DFT results

At the r²SCAN+rVV10 level, a surface Ru atom (bonded to 9 Ru, and to Cl of the adsorbate; 1.2 Å below the adsorbate-free surface's top heavy atom; one of 2 alike) beside reacted PCl3 (split into ClP (on O and Ru) and 2 × Cl (on Ru)) on Ru(0001), with a quarter layer of O in hcp hollows (2×2) (coverage 0.99 per nm²) (remark: other products may be lower) shows a shortest Ru-Ru bond distance of 2.57 Å, a maximum Ru–Ru bond length of 2.72 Å and a Ru–Cl bond length to the adsorbate of 2.47 Å.